Simulation summary

compound & symmetry & case & method & remark & isotropic part of the zinc-67 hyperfine coupling [MHz] & Zn-67 anisotropic HFCC A_dip (A∥ = A_iso + 2A_dip) [MHz] \\
\hline
ZnO (zinc oxide) & - & Mn_Zn defect, charge +1, spin 2, about Cs symmetry, nucleus: Zn with 4 O at 1.95 to 2.00 Å, 3.28 Å from the atom with the most spin & HSE06 & the isotropic part lacks core polarization & 1.20 & 0.18 \\
InGaZnO4 & P2/m & N on O's site, Ga and Zn ordered in rows, charge 0, spin 1/2, on the O site with 2 Ga and 2 Zn at a mean 2.03 Å, about Cs symmetry, nucleus: Zn with 4 O at 1.95 to 1.99 Å, 2.5 Å from the atom with the most spin & r2SCAN on HSE06 geometries & the isotropic part lacks core polarization & -19.2 & 3.01 \\